Relaxed structures from a DFT study of Mo on Si's site at the Si core of the basal 90° Shockley partial in SiC (P63mc)

They can include metastable forms and reference structures, such as a clean host or a free molecule. Learned potentials proposed many of the starting structures, and made any amorphous part.

The defect in the dipole's cell (C448MoSi447, charge +1, net moment 1 μB), relaxed in r2SCAN:
896
Lattice="19.5304 -20.1947 -1.4829 17.7455 20.1947 1.5496 0 0 12.3107" pbc="T T T"
C 7.01 -2.978 -0.084
Si 5.332 -2.253 -0.102
C 19.098 -17.971 -0.027
Si 20.9 -17.346 -0.03
C 20.981 -15.452 -0.008
C 15.683 -15.424 -0.005
Si 17.462 -14.8 -0.003
Si 22.775 -14.829 -0.003
C 17.497 -12.908 0.016
C 22.813 -12.924 0.022
Si 15.736 -12.273 0.018
Si 21.041 -12.288 0.021
Si 26.388 -12.319 0.044
C 10.429 -10.412 0.025
C 15.735 -10.396 0.035
C 21.051 -10.393 0.039
C 26.398 -10.401 0.05
Si 13.963 -9.775 0.035
Si 19.272 -9.76 0.04
Si 24.618 -9.754 0.047
C 8.648 -7.949 0.005
Si 10.42 -7.353 0.038
C 31.807 -5.315 0.032
Si 6.934 -4.851 -0.033
Si 28.173 -4.597 0.032
C 33.72 -2.806 0.003
C 28.159 -2.624 0
Si 31.948 -2.155 -0.007
C 13.941 -7.898 0.051
C 19.25 -7.864 0.058
C 24.614 -7.836 0.059
C 29.972 -7.829 0.051
Si 15.697 -7.257 0.059
Si 21.022 -7.233 0.062
Si 26.396 -7.189 0.06
C 10.412 -5.506 0.061
C 15.646 -5.374 0.082
C 20.969 -5.34 0.08
C 26.379 -5.266 0.07
Si 12.139 -4.817 0.083
Si 17.393 -4.727 0.086
Si 22.738 -4.697 0.085
C 12.084 -2.932 0.13
C 17.28 -2.834 0.107
C 22.627 -2.8 0.11
Si 15.483 -2.218 0.12
Si 20.796 -2.188 0.107
Si 26.216 -2.113 0.088
C 15.259 -0.333 0.147
C 20.583 -0.304 0.126
Si 18.773 0.323 0.12
Si 10.32 -2.406 0.155
C 25.817 -0.284 0.179
Si 13.43 0.279 0.195
Si 24.046 0.367 0.16
C 9.898 -0.573 0.451
C 8.309 -0.558 1.1
C 4.435 -2.875 1.449
Si 7.89 -2.39 1.441
C 2.928 -0.318 1.416
C 29.426 -0.189 1.379
Si 4.758 0.292 1.367
C 4.936 2.183 1.431
Si 6.778 2.766 1.438
Si 18.244 -17.332 1.514
C 23.655 -15.473 1.532
C 18.325 -15.442 1.533
Si 14.836 -14.773 1.539
Si 20.11 -14.812 1.535
Si 7.766 -7.347 1.538
C 7.779 -5.493 1.521
C 30.976 -2.746 1.542
Si 2.711 -2.214 1.453
Si 34.664 -2.187 1.534
Si 29.166 -2.089 1.52
C 34.869 -0.292 1.503
Si 36.679 0.333 1.509
Si 31.365 0.418 1.47
C 31.564 2.286 1.519
Si 33.357 2.887 1.526
Si 28.192 3.036 1.533
C 6.819 4.674 1.494
Si 29.955 5.461 1.548
C 12.206 9.776 1.55
Si 10.429 10.432 1.542
C 15.799 12.31 1.532
C 21.099 12.285 1.534
Si 17.584 12.931 1.528
Si 22.871 12.889 1.535
Si 12.24 12.971 1.53
C 17.642 14.825 1.508
C 22.907 14.765 1.511
Si 14.094 15.485 1.508
Si 19.434 15.452 1.502
C 19.55 17.35 1.472
Si 17.807 17.995 1.476
C 14.855 -12.893 1.555
C 20.15 -12.914 1.556
C 25.487 -12.948 1.576
Si 13.092 -12.265 1.557
Si 18.383 -12.282 1.558
Si 23.712 -12.298 1.567
C 13.088 -10.403 1.57
C 18.388 -10.394 1.576
C 23.724 -10.392 1.582
Si 11.313 -9.802 1.567
Si 16.614 -9.763 1.577
Si 21.942 -9.757 1.582
Si 27.29 -9.754 1.592
C 11.302 -7.942 1.577
C 16.588 -7.874 1.595
C 21.928 -7.853 1.598
C 27.295 -7.825 1.597
Si 13.054 -7.295 1.592
Si 18.352 -7.242 1.6
Si 23.706 -7.215 1.601
Si 29.078 -7.182 1.588
C 13.02 -5.422 1.618
C 18.296 -5.355 1.62
C 23.667 -5.314 1.618
C 29.089 -5.243 1.577
Si 9.542 -4.915 1.601
Si 14.753 -4.751 1.626
Si 20.055 -4.715 1.623
Si 25.446 -4.656 1.621
Si 30.916 -4.664 1.567
C 19.938 -2.821 1.644
Si 18.128 -2.202 1.647
C 10.511 2.084 1.647
C 15.941 2.202 1.645
C 21.256 2.23 1.634
C 26.417 2.471 1.597
Si 12.305 2.768 1.645
Si 17.703 2.837 1.633
Si 22.988 2.883 1.628
C 12.238 4.671 1.602
C 17.616 4.726 1.605
C 22.924 4.764 1.602
C 28.185 4.874 1.553
Si 8.627 5.284 1.56
Si 14.021 5.33 1.6
Si 19.379 5.366 1.6
Si 24.662 5.438 1.591
C 8.636 7.217 1.554
C 13.992 7.238 1.576
C 19.34 7.258 1.579
C 24.644 7.304 1.576
C 29.955 7.324 1.565
Si 12.204 7.861 1.568
Si 17.558 7.88 1.575
Si 22.868 7.898 1.576
Si 28.18 7.928 1.567
C 17.55 9.771 1.556
C 22.856 9.768 1.561
Si 15.776 10.406 1.55
Si 21.088 10.399 1.554
Si 26.397 10.385 1.565
C 9.557 -3.086 1.666
C 14.653 -2.859 1.656
C 25.363 -2.751 1.651
Si 12.868 -2.259 1.678
Si 23.496 -2.16 1.65
C 17.926 -0.316 1.661
C 23.242 -0.278 1.694
Si 16.109 0.309 1.676
Si 21.429 0.339 1.665
Mo 26.932 0.575 1.732
C 12.579 -0.377 1.76
Si 10.706 0.186 1.891
Si 7.492 0.207 2.748
C 5.618 -0.36 2.877
Si 20.901 -17.346 3.047
Si 6.934 -4.851 3.045
C 7.01 -2.978 2.993
Si 5.332 -2.253 2.975
C 32.213 -0.26 2.998
Si 2.071 0.321 2.963
Si 34.031 0.351 3.033
Si 28.966 0.522 3.049
C 7.685 2.104 2.967
C 2.238 2.212 2.986
Si 4.055 2.825 2.978
Si 5.93 5.33 3.034
C 14.972 14.842 3.048
C 20.288 14.808 3.046
Si 22.069 15.423 3.041
Si 16.777 15.465 3.043
C 16.888 17.364 3.02
C 19.1 -17.97 3.05
C 20.982 -15.452 3.07
C 15.69 -15.423 3.073
Si 17.465 -14.799 3.076
Si 22.776 -14.828 3.075
C 17.499 -12.907 3.094
C 22.813 -12.923 3.1
Si 15.737 -12.273 3.097
Si 21.041 -12.287 3.099
Si 26.388 -12.319 3.122
C 10.429 -10.412 3.103
C 15.736 -10.395 3.112
C 21.052 -10.392 3.117
C 26.398 -10.4 3.127
Si 13.964 -9.775 3.113
Si 19.272 -9.76 3.118
Si 24.618 -9.753 3.124
C 8.648 -7.948 3.082
C 13.941 -7.898 3.129
C 19.251 -7.863 3.136
C 24.615 -7.834 3.137
C 29.972 -7.83 3.128
Si 10.42 -7.353 3.115
Si 15.697 -7.257 3.137
Si 21.023 -7.232 3.14
Si 26.398 -7.187 3.139
C 10.412 -5.506 3.139
C 31.81 -5.318 3.105
Si 28.182 -4.599 3.121
C 33.727 -2.81 3.077
C 28.18 -2.621 3.101
Si 31.96 -2.156 3.068
C 34.198 2.24 3.06
C 28.999 2.385 3.085
Si 9.545 2.691 3.138
Si 30.776 2.954 3.076
C 9.528 4.625 3.117
C 14.937 4.709 3.144
C 20.278 4.738 3.143
C 25.551 4.836 3.132
C 30.808 4.819 3.087
Si 11.32 5.294 3.131
Si 16.71 5.353 3.139
Si 22.03 5.385 3.138
Si 27.302 5.476 3.102
C 11.31 7.218 3.109
C 16.672 7.252 3.117
C 21.997 7.269 3.118
C 27.296 7.331 3.104
Si 9.53 7.861 3.093
Si 14.884 7.871 3.112
Si 20.219 7.885 3.115
Si 25.519 7.919 3.112
C 9.536 9.785 3.082
C 14.882 9.771 3.092
C 20.207 9.768 3.096
C 25.511 9.776 3.105
Si 13.105 10.413 3.086
Si 18.437 10.404 3.091
Si 23.737 10.389 3.097
C 13.126 12.327 3.07
C 18.457 12.3 3.07
C 23.739 12.261 3.079
Si 14.919 12.943 3.067
Si 20.233 12.919 3.068
C 15.645 -5.374 3.16
C 20.971 -5.339 3.158
C 26.385 -5.263 3.151
Si 12.139 -4.817 3.161
Si 17.393 -4.727 3.163
Si 22.739 -4.695 3.162
C 12.084 -2.933 3.208
C 17.28 -2.835 3.184
C 22.629 -2.799 3.185
Si 10.32 -2.406 3.233
Si 15.483 -2.219 3.197
Si 20.798 -2.189 3.183
Si 26.258 -2.096 3.188
C 15.258 -0.334 3.224
C 20.591 -0.304 3.2
Si 18.777 0.323 3.196
Si 24.101 0.389 3.214
C 13.247 2.17 3.196
C 18.611 2.215 3.174
C 23.875 2.268 3.173
Si 15.021 2.817 3.179
Si 20.36 2.852 3.168
Si 25.565 2.979 3.188
Si 13.429 0.279 3.272
C 25.97 -0.207 3.36
C 9.897 -0.573 3.529
C 8.309 -0.558 4.178
Si 4.758 0.292 4.445
C 4.435 -2.875 4.526
Si 7.889 -2.39 4.519
Si 2.711 -2.214 4.531
C 2.927 -0.318 4.493
C 29.711 -0.233 4.514
C 4.936 2.183 4.509
Si 6.777 2.766 4.516
C 19.551 17.35 4.549
C 18.001 19.891 4.528
Si 18.249 -17.331 4.594
C 23.655 -15.473 4.61
C 18.328 -15.441 4.611
Si 14.836 -14.772 4.616
Si 20.111 -14.812 4.613
C 14.857 -12.892 4.632
C 20.15 -12.913 4.634
Si 13.093 -12.266 4.635
Si 18.384 -12.281 4.636
Si 23.712 -12.298 4.644
C 13.088 -10.402 4.648
Si 11.313 -9.801 4.645
Si 7.766 -7.347 4.615
C 7.779 -5.492 4.598
Si 30.93 -4.674 4.647
C 31.01 -2.774 4.623
Si 34.668 -2.188 4.612
Si 29.227 -2.086 4.615
C 34.871 -0.292 4.579
Si 36.682 0.333 4.585
Si 31.468 0.383 4.568
C 31.592 2.274 4.601
Si 33.369 2.887 4.607
Si 28.163 3.036 4.642
C 6.819 4.675 4.571
C 28.18 4.876 4.631
Si 8.627 5.284 4.638
Si 29.95 5.46 4.632
C 8.636 7.217 4.631
C 29.954 7.324 4.643
Si 12.204 7.861 4.646
Si 28.18 7.929 4.645
C 12.206 9.776 4.627
C 17.55 9.771 4.633
C 22.856 9.768 4.638
Si 10.429 10.432 4.62
Si 15.776 10.406 4.628
Si 21.088 10.399 4.632
Si 26.397 10.385 4.643
C 15.799 12.309 4.608
C 21.099 12.285 4.611
Si 17.584 12.931 4.606
Si 22.87 12.889 4.612
Si 12.241 12.969 4.605
C 17.642 14.825 4.585
C 22.907 14.765 4.589
Si 14.097 15.483 4.584
Si 19.434 15.452 4.58
Si 17.808 17.995 4.552
C 25.487 -12.948 4.654
C 18.388 -10.394 4.653
C 23.724 -10.392 4.659
Si 16.614 -9.763 4.655
Si 21.942 -9.756 4.659
Si 27.291 -9.754 4.67
C 11.302 -7.942 4.655
C 16.588 -7.874 4.673
C 21.929 -7.851 4.676
C 27.296 -7.824 4.675
Si 13.054 -7.295 4.67
Si 18.352 -7.242 4.678
Si 23.707 -7.213 4.679
Si 29.08 -7.182 4.668
C 13.02 -5.422 4.696
C 18.296 -5.355 4.697
C 23.669 -5.311 4.695
C 29.096 -5.245 4.659
Si 9.542 -4.915 4.679
Si 14.753 -4.751 4.703
Si 20.055 -4.715 4.7
Si 25.448 -4.651 4.697
C 9.557 -3.086 4.743
C 14.653 -2.859 4.734
C 19.938 -2.821 4.719
C 25.365 -2.742 4.725
Si 18.128 -2.202 4.723
Si 23.5 -2.158 4.723
C 17.927 -0.317 4.735
Si 21.443 0.341 4.732
C 10.511 2.084 4.725
C 15.941 2.202 4.722
C 21.257 2.229 4.709
C 26.436 2.393 4.718
Si 12.305 2.768 4.722
Si 17.703 2.837 4.709
Si 22.989 2.88 4.712
C 12.238 4.671 4.679
C 17.616 4.726 4.682
C 22.924 4.762 4.68
Si 14.021 5.33 4.677
Si 19.379 5.366 4.677
Si 24.662 5.438 4.673
C 13.992 7.238 4.654
C 19.34 7.258 4.656
C 24.644 7.304 4.653
Si 17.558 7.88 4.653
Si 22.867 7.898 4.653
Si 12.868 -2.259 4.756
C 12.579 -0.377 4.838
C 23.274 -0.274 4.753
Si 16.11 0.309 4.753
Si 10.706 0.186 4.968
Si 26.667 0.546 4.958
Si 7.492 0.207 5.825
C 5.617 -0.36 5.955
Si 2.071 0.321 6.042
Si 28.856 0.551 5.952
C 7.684 2.104 6.045
C 19.102 -17.97 6.13
Si 20.902 -17.346 6.126
C 20.982 -15.452 6.148
C 15.689 -15.424 6.15
Si 6.934 -4.85 6.122
C 7.01 -2.978 6.071
Si 5.331 -2.253 6.053
C 32.266 -0.27 6.104
Si 34.053 0.348 6.127
C 2.238 2.212 6.064
C 34.208 2.239 6.142
C 29.017 2.399 6.146
Si 4.055 2.825 6.056
Si 30.775 2.951 6.147
Si 5.93 5.33 6.112
C 13.126 12.327 6.147
C 18.456 12.3 6.148
Si 14.919 12.942 6.144
Si 20.233 12.919 6.146
C 14.974 14.84 6.125
C 20.287 14.808 6.123
Si 22.069 15.423 6.119
Si 16.778 15.464 6.121
C 16.891 17.363 6.097
Si 17.464 -14.799 6.153
Si 22.776 -14.828 6.153
C 17.499 -12.907 6.171
C 22.814 -12.923 6.178
Si 15.738 -12.273 6.174
Si 21.042 -12.287 6.177
Si 26.388 -12.319 6.2
C 10.429 -10.411 6.181
C 15.736 -10.395 6.19
C 21.052 -10.392 6.194
C 26.398 -10.4 6.205
Si 13.964 -9.775 6.19
Si 19.273 -9.76 6.196
Si 24.619 -9.752 6.202
C 8.648 -7.948 6.16
C 13.941 -7.898 6.207
C 19.251 -7.863 6.213
C 24.616 -7.833 6.215
C 29.974 -7.831 6.207
Si 10.42 -7.353 6.193
Si 15.697 -7.257 6.215
Si 21.023 -7.232 6.217
Si 26.399 -7.185 6.216
C 10.412 -5.506 6.217
C 15.645 -5.374 6.238
C 20.971 -5.339 6.235
C 26.385 -5.26 6.227
C 31.814 -5.323 6.189
Si 12.139 -4.817 6.239
Si 17.393 -4.727 6.24
Si 22.739 -4.694 6.238
Si 28.181 -4.588 6.196
C 33.74 -2.817 6.158
C 28.176 -2.609 6.169
Si 31.978 -2.16 6.152
Si 9.545 2.691 6.216
Si 20.358 2.852 6.245
C 9.528 4.625 6.195
C 14.937 4.709 6.222
C 20.277 4.737 6.22
C 25.546 4.837 6.211
C 30.814 4.82 6.162
Si 11.321 5.294 6.208
Si 16.71 5.353 6.217
Si 22.029 5.385 6.215
Si 27.298 5.476 6.178
C 11.311 7.218 6.186
C 16.672 7.251 6.194
C 21.996 7.269 6.195
C 27.295 7.332 6.182
Si 9.53 7.861 6.171
Si 14.885 7.871 6.19
Si 20.218 7.885 6.192
Si 25.519 7.92 6.189
C 9.537 9.785 6.16
C 14.882 9.771 6.17
C 20.207 9.768 6.174
C 25.511 9.777 6.182
Si 13.105 10.413 6.164
Si 18.437 10.404 6.168
Si 23.736 10.39 6.175
C 23.738 12.262 6.156
C 12.084 -2.932 6.285
C 17.28 -2.835 6.261
C 22.628 -2.797 6.257
Si 10.32 -2.406 6.311
Si 15.483 -2.218 6.274
Si 20.798 -2.188 6.258
Si 26.233 -2.078 6.274
C 15.259 -0.334 6.301
C 20.594 -0.303 6.268
Si 13.429 0.279 6.349
Si 18.778 0.323 6.268
Si 24.064 0.373 6.327
C 13.247 2.17 6.273
C 18.609 2.215 6.25
C 23.87 2.262 6.255
Si 15.021 2.817 6.256
Si 25.567 2.978 6.25
C 25.862 -0.218 6.439
C 9.897 -0.573 6.607
C 8.309 -0.558 7.256
C 29.628 -0.198 7.51
Si 4.757 0.292 7.523
C 4.434 -2.875 7.604
Si 7.889 -2.39 7.597
Si 2.711 -2.214 7.609
C 2.926 -0.318 7.572
Si 31.419 0.385 7.615
C 4.936 2.183 7.587
Si 6.777 2.766 7.594
C 6.819 4.675 7.649
C 19.551 17.349 7.627
Si 17.809 17.995 7.631
C 18.001 19.891 7.608
Si 18.245 -17.332 7.671
C 23.655 -15.473 7.688
C 18.327 -15.442 7.688
Si 14.834 -14.773 7.691
Si 20.11 -14.812 7.691
C 14.856 -12.892 7.709
C 20.15 -12.914 7.711
C 25.487 -12.948 7.731
Si 13.092 -12.266 7.71
Si 18.383 -12.282 7.713
Si 23.712 -12.298 7.722
C 13.088 -10.403 7.725
C 18.388 -10.394 7.731
C 23.724 -10.392 7.737
Si 11.313 -9.802 7.722
Si 16.614 -9.763 7.732
Si 21.942 -9.757 7.737
Si 27.291 -9.754 7.747
C 11.302 -7.942 7.732
Si 7.766 -7.347 7.693
Si 13.054 -7.295 7.748
Si 29.08 -7.18 7.744
C 7.779 -5.492 7.676
C 29.093 -5.242 7.734
Si 30.925 -4.668 7.724
C 31 -2.763 7.697
Si 34.672 -2.189 7.692
Si 29.211 -2.06 7.674
C 34.883 -0.293 7.669
Si 36.686 0.333 7.67
C 31.589 2.274 7.674
Si 33.364 2.884 7.682
Si 28.165 3.028 7.697
C 28.179 4.873 7.705
Si 8.626 5.284 7.715
Si 24.659 5.44 7.745
Si 29.949 5.457 7.704
C 8.636 7.217 7.709
C 13.992 7.238 7.731
C 19.34 7.258 7.734
C 24.642 7.306 7.73
C 29.954 7.324 7.719
Si 12.204 7.861 7.723
Si 17.558 7.879 7.73
Si 22.867 7.899 7.731
Si 28.18 7.928 7.722
C 12.207 9.775 7.705
C 17.55 9.771 7.711
C 22.855 9.769 7.716
Si 10.43 10.432 7.698
Si 15.776 10.406 7.705
Si 21.087 10.399 7.71
Si 26.397 10.386 7.72
C 15.799 12.309 7.686
C 21.098 12.285 7.689
Si 17.583 12.931 7.683
Si 22.87 12.89 7.69
Si 12.243 12.967 7.686
C 17.642 14.824 7.663
C 22.907 14.765 7.667
Si 14.102 15.479 7.664
Si 19.434 15.452 7.657
C 16.588 -7.874 7.751
C 21.927 -7.852 7.753
C 27.296 -7.825 7.751
Si 18.352 -7.242 7.755
Si 23.706 -7.214 7.756
C 13.02 -5.422 7.773
C 18.296 -5.354 7.775
C 23.665 -5.313 7.772
Si 9.542 -4.915 7.757
Si 14.753 -4.751 7.781
Si 20.055 -4.714 7.777
Si 25.444 -4.653 7.774
C 9.557 -3.086 7.821
C 14.653 -2.858 7.812
C 19.938 -2.82 7.795
C 25.352 -2.752 7.8
Si 12.869 -2.259 7.834
Si 18.128 -2.201 7.8
Si 23.486 -2.16 7.803
C 17.928 -0.316 7.811
C 23.219 -0.281 7.842
Si 16.11 0.309 7.829
Si 21.419 0.338 7.816
C 10.511 2.084 7.802
C 15.941 2.201 7.799
C 21.249 2.229 7.788
C 26.431 2.393 7.786
Si 12.305 2.768 7.8
Si 17.702 2.837 7.786
Si 22.982 2.88 7.786
C 12.238 4.671 7.757
C 17.616 4.726 7.76
C 22.92 4.763 7.757
Si 14.021 5.33 7.755
Si 19.378 5.366 7.755
C 12.579 -0.377 7.915
Si 10.706 0.186 8.046
Si 26.621 0.548 8.017
Si 7.492 0.207 8.903
C 5.618 -0.36 9.033
Si 28.817 0.55 8.994
C 7.01 -2.978 9.149
Si 5.332 -2.253 9.131
Si 2.07 0.321 9.122
C 7.685 2.104 9.123
C 2.238 2.212 9.143
Si 4.055 2.825 9.135
C 19.096 -17.971 9.209
Si 20.899 -17.346 9.204
C 20.981 -15.453 9.226
C 15.686 -15.425 9.227
Si 17.463 -14.8 9.23
Si 22.775 -14.829 9.231
C 17.498 -12.908 9.249
C 8.648 -7.949 9.238
Si 6.934 -4.851 9.2
C 33.732 -2.813 9.235
C 28.165 -2.608 9.239
Si 31.965 -2.156 9.225
C 32.228 -0.265 9.169
Si 34.031 0.349 9.199
C 34.203 2.239 9.218
C 29.007 2.395 9.213
Si 30.767 2.948 9.214
C 30.811 4.818 9.237
Si 5.93 5.33 9.19
Si 27.297 5.475 9.249
Si 9.53 7.861 9.249
C 9.537 9.784 9.237
C 14.882 9.771 9.248
Si 13.105 10.412 9.242
Si 18.437 10.404 9.246
C 13.127 12.325 9.227
C 18.456 12.3 9.226
C 23.738 12.262 9.234
Si 14.92 12.941 9.223
Si 20.233 12.92 9.224
C 14.975 14.839 9.206
C 20.287 14.809 9.201
Si 22.069 15.424 9.197
Si 16.779 15.463 9.2
C 16.894 17.362 9.177
C 22.813 -12.924 9.255
Si 15.737 -12.273 9.25
Si 21.041 -12.288 9.254
Si 26.388 -12.319 9.277
C 10.428 -10.412 9.258
C 15.736 -10.395 9.268
C 21.051 -10.393 9.272
C 26.398 -10.4 9.282
Si 13.963 -9.775 9.268
Si 19.272 -9.76 9.273
Si 24.618 -9.753 9.279
C 13.941 -7.898 9.284
C 19.25 -7.864 9.291
C 24.614 -7.835 9.292
C 29.973 -7.83 9.284
Si 10.42 -7.353 9.271
Si 15.697 -7.257 9.292
Si 21.021 -7.233 9.295
Si 26.398 -7.188 9.292
C 10.412 -5.506 9.294
C 15.646 -5.374 9.315
C 20.968 -5.34 9.312
C 26.383 -5.267 9.302
C 31.811 -5.32 9.265
Si 12.139 -4.817 9.316
Si 17.393 -4.727 9.318
Si 22.736 -4.697 9.316
Si 28.176 -4.588 9.268
C 17.281 -2.834 9.339
C 22.62 -2.802 9.338
Si 20.793 -2.188 9.337
Si 26.217 -2.087 9.342
Si 18.771 0.323 9.35
C 18.606 2.215 9.329
C 23.862 2.261 9.328
Si 9.545 2.691 9.293
Si 15.021 2.817 9.334
Si 20.354 2.852 9.322
Si 25.558 2.981 9.311
C 9.528 4.625 9.272
C 14.937 4.709 9.3
C 20.275 4.738 9.298
C 25.542 4.839 9.283
Si 11.321 5.294 9.286
Si 16.71 5.353 9.295
Si 22.027 5.386 9.292
C 11.311 7.218 9.264
C 16.672 7.251 9.272
C 21.995 7.27 9.272
C 27.294 7.332 9.259
Si 14.885 7.871 9.267
Si 20.218 7.885 9.27
Si 25.518 7.921 9.265
C 20.206 9.769 9.252
C 25.511 9.778 9.26
Si 23.736 10.39 9.252
C 12.085 -2.932 9.363
Si 10.32 -2.406 9.388
Si 15.484 -2.218 9.352
C 15.26 -0.333 9.378
C 20.578 -0.304 9.352
Si 13.43 0.279 9.427
Si 24.031 0.369 9.396
C 13.247 2.17 9.351
C 25.816 -0.23 9.477
C 9.897 -0.573 9.684
C 8.309 -0.558 10.333
C 29.598 -0.204 10.576
Si 4.758 0.292 10.601
Si 18.241 -17.333 10.749
C 4.435 -2.875 10.682
Si 7.89 -2.39 10.674
Si 2.712 -2.214 10.687
Si 29.198 -2.069 10.744
C 2.928 -0.318 10.65
C 34.857 -0.291 10.748
Si 36.674 0.333 10.748
Si 31.393 0.388 10.686
C 4.936 2.183 10.665
C 31.58 2.275 10.748
Si 6.778 2.766 10.671
C 6.819 4.674 10.727
C 17.642 14.825 10.743
C 22.907 14.765 10.745
Si 14.098 15.481 10.741
Si 19.434 15.452 10.736
C 19.551 17.35 10.706
Si 17.808 17.995 10.711
C 18 19.891 10.692
C 23.655 -15.473 10.765
C 18.324 -15.442 10.766
Si 14.834 -14.772 10.767
Si 20.109 -14.813 10.768
C 14.856 -12.892 10.787
C 20.149 -12.914 10.789
C 25.487 -12.948 10.809
Si 13.092 -12.266 10.787
Si 18.383 -12.282 10.791
Si 23.711 -12.298 10.8
C 13.088 -10.403 10.803
C 18.388 -10.394 10.809
C 23.724 -10.393 10.814
Si 11.313 -9.802 10.8
Si 16.614 -9.763 10.81
Si 21.941 -9.758 10.814
Si 27.29 -9.754 10.825
C 11.302 -7.942 10.81
C 16.588 -7.874 10.828
C 21.926 -7.854 10.831
C 27.295 -7.825 10.83
Si 7.766 -7.347 10.77
Si 13.054 -7.295 10.825
Si 18.352 -7.242 10.833
Si 23.703 -7.218 10.834
Si 29.078 -7.181 10.82
C 7.779 -5.492 10.754
C 23.661 -5.319 10.85
C 29.09 -5.244 10.808
Si 9.542 -4.915 10.834
Si 25.44 -4.665 10.846
Si 30.921 -4.667 10.799
C 30.989 -2.763 10.772
Si 34.661 -2.187 10.77
C 26.419 2.395 10.846
Si 33.358 2.884 10.756
Si 28.156 3.03 10.757
C 12.238 4.671 10.835
C 17.616 4.726 10.838
C 22.92 4.764 10.834
C 28.176 4.873 10.78
Si 8.627 5.284 10.793
Si 14.021 5.33 10.833
Si 19.378 5.366 10.833
Si 24.656 5.446 10.816
Si 29.947 5.458 10.777
C 8.636 7.216 10.787
C 13.992 7.238 10.809
C 19.34 7.258 10.812
C 24.641 7.31 10.806
C 29.953 7.323 10.796
Si 12.204 7.861 10.801
Si 17.558 7.879 10.808
Si 22.866 7.901 10.808
Si 28.18 7.928 10.798
C 12.207 9.775 10.783
C 17.55 9.771 10.789
C 22.855 9.77 10.793
Si 10.43 10.432 10.775
Si 15.776 10.406 10.784
Si 21.087 10.4 10.787
Si 26.397 10.385 10.798
C 15.799 12.309 10.765
C 21.098 12.285 10.767
Si 17.583 12.931 10.762
Si 22.87 12.89 10.768
Si 12.241 12.969 10.763
C 13.02 -5.422 10.851
C 18.296 -5.355 10.853
Si 14.753 -4.751 10.859
Si 20.054 -4.715 10.856
C 9.557 -3.086 10.899
C 14.654 -2.858 10.889
C 19.938 -2.821 10.876
C 25.343 -2.773 10.867
Si 12.869 -2.259 10.911
Si 18.128 -2.201 10.88
Si 23.484 -2.163 10.88
C 17.925 -0.316 10.893
C 23.212 -0.281 10.924
Si 16.109 0.309 10.909
Si 21.414 0.338 10.896
C 10.511 2.084 10.88
C 15.94 2.202 10.878
C 21.247 2.229 10.866
Si 12.305 2.768 10.878
Si 17.702 2.837 10.866
Si 22.978 2.88 10.859
C 12.58 -0.377 10.993
Si 26.58 0.54 11.036
Si 10.706 0.186 11.123
Si 7.492 0.207 11.981
Si 28.789 0.566 12.035
C 5.618 -0.36 12.11
Si 2.071 0.321 12.197
C 7.685 2.104 12.201
C 2.237 2.212 12.22
Si 4.055 2.825 12.212
C 32.177 -0.259 12.261
Si 34.013 0.352 12.284
C 34.192 2.239 12.297
C 29.005 2.402 12.28
Si 30.767 2.957 12.284
C 30.81 4.822 12.314
Si 5.93 5.33 12.267
Si 27.3 5.474 12.326
C 11.311 7.218 12.342
C 27.296 7.33 12.338
Si 9.53 7.861 12.326
Si 14.884 7.871 12.345
Si 20.218 7.885 12.348
Si 25.519 7.918 12.344
C 9.536 9.785 12.315
C 14.882 9.772 12.326
C 20.207 9.769 12.329
C 25.511 9.776 12.338
Si 13.104 10.414 12.32
Si 18.437 10.404 12.324
Si 23.736 10.39 12.33
C 13.125 12.328 12.305
C 18.457 12.3 12.304
C 23.739 12.261 12.312
Si 14.919 12.943 12.301
Si 20.233 12.92 12.302
C 14.972 14.842 12.284
C 20.288 14.808 12.279
Si 22.069 15.423 12.275
Si 16.776 15.465 12.278
C 16.887 17.365 12.255
C 13.247 2.17 12.429
C 18.608 2.215 12.408
C 23.864 2.261 12.402
Si 9.545 2.691 12.371
Si 15.021 2.817 12.412
Si 20.357 2.852 12.402
Si 25.544 3.001 12.352
C 9.528 4.625 12.35
C 14.937 4.709 12.378
C 20.277 4.738 12.377
C 25.542 4.851 12.355
Si 11.321 5.294 12.364
Si 16.71 5.353 12.373
Si 22.029 5.386 12.37
C 16.672 7.251 12.35
C 21.996 7.27 12.351
C 18 19.891 13.764
